First-principles data

zinc-containing Σ = 3 (111)[1-10] symmetrical tilt (coherent twin) boundary in face-centred cubic Ir, substituting for Ir, 1.3 solute atoms per nm²; r2SCAN + Landauer transport (remark: this method missed its lab check on pure metals' clean boundaries; may not be converged); ΔRA relative to the clean boundary 0.109 fΩ m²; areal resistance 0.207 fΩ m²; average probability of electron reflection 28.1 %; Landauer–Büttiker conductance per unit area 1.360 ×10¹⁵ S/m²
B at the Σ3 (112)[1-10] twin (coherent, symmetric tilt) in bcc W, interstitial, 1.36 solute atoms per nm²; LAK + Landauer transport (remark: the same calculation in r2SCAN missed its lab check on pure metals' clean boundaries; may not be converged); ΔRA relative to the clean boundary 0.020 fΩ m²; areal resistance 1.13 fΩ m²; average probability of electron reflection 45.2 %; Landauer–Büttiker conductance per unit area 0.4006 ×10¹⁵ S/m²